DFT results

AlPt$_{3}$ (No. 187) / DFT-r2SCAN / intrinsic resistivity at 300 K 6 uOhm cm
Ga$_{2}$La$_{2}$Sc (No. 71) / DFT-PBEsol / intrinsic resistivity at 300 K 79 uOhm cm